First-principles data

amorphous InGaZnO4 generated with a cooling rate of 270 K/ps, 24 Ga atoms, defect-free, quenched sample 4
functional: r²SCAN with semicore states
remark: such values missed their lab check; a learned potential made the glass
overall mean magnitude of the ⁷¹Ga NMR quadrupolar coupling C_Q: 16.6 MHz
mean gallium-71 quadrupolar coupling magnitude C_Q for the 12 atoms with 4 oxygen nearest neighbours: 17.0 MHz
mean gallium-71 quadrupolar coupling magnitude C_Q for the 11 atoms with 5 oxygen nearest neighbours: 15.3 MHz